- NiAgBi4 (P4/mmm): WC (remark: doubtful: it includes the strain energy of another functional's geometry) energy of formation 0.10 eV per atom
- TiRe3S4Se4 (P3m1): LDA (remark: doubtful: it includes the strain energy of another functional's geometry) energy of formation -0.50 eV per atom
- V2ZrS4Te2 (P-3m1): MACE-MPA-0 (machine-learned potential) (remark: doubtful: it includes the strain energy of another functional's geometry) energy of formation -0.89 eV per atom
- Rb2CaHgF6 (Fm-3m): HSE06 energy of formation -2.81 eV per atom
- Cs2IrF6 (Fm-3m): PBEsol energy of formation -2.21 eV per atom
- In2Al2NP3 (Pmm2): HSE06 (remark: doubtful: it includes the strain energy of another functional's geometry) energy of formation -0.46 eV per atom
- V2Pd3Zn (P4/mmm): WC (remark: doubtful: it includes the strain energy of another functional's geometry) energy of formation -0.34 eV per atom
- HfCuSiAs (P4/nmm): MACE-MPA-0 (machine-learned potential) energy of formation -0.54 eV per atom
- LiAgSr2Te2F2 (P-4m2): LDA energy of formation -2.25 eV per atom
- Y4Pb3Si5 (C2): optPBE-vdW energy of formation -0.27 eV per atom
- TiFeNiGa (F-43m): RPA@PBEsol (remark: not the ground state; doubtful: it includes the strain energy of another functional's geometry) energy of formation -0.43 eV per atom
- Sn3S5Te (P31m): vdW-DF-cx energy of formation -0.46 eV per atom
- Ga2B2NAs3 (Amm2): vdW-DF3-opt1 energy of formation 0.11 eV per atom
- YZnGa (Imm2): PET-OMAD-S (machine-learned potential) energy of formation -0.62 eV per atom
- ordered Al4.5In1.5N (P-3m1): SevenNet-l3i5 (machine-learned potential) energy of formation -0.01 eV per atom
- Sc4PSeS2 (P2/m): PET-OMat-S (machine-learned potential) energy of formation -1.75 eV per atom
- Mo4Ru2NiAl9 (P4mm): r2SCAN energy of formation -0.25 eV per atom
- ReW2S6 (Cm): vdW-DF2 (remark: doubtful: it includes the strain energy of another functional's geometry) energy of formation -0.60 eV per atom
- Au2In2Sb (P3m1): revTPSS (remark: doubtful: it includes the strain energy of another functional's geometry) energy of formation 0.04 eV per atom
- BaMgAg2Nb2O8 (P-3): HSE06 (remark: doubtful: two programs disagree under PBEsol) energy of formation -2.31 eV per atom
- Sc3Cu2Zn (P4/mmm): r2SCAN energy of formation -0.33 eV per atom
- C14H24CoN2O15P4 (C2/c): r²SCAN+rVV10 energy of formation -0.80 eV per atom
- HfFeSb (P63mc): SCAN+rVV10 (remark: doubtful) energy of formation -0.37 eV per atom
- RbVOI4 (C2/m): rev-vdW-DF2 (remark: doubtful) energy of formation -1.31 eV per atom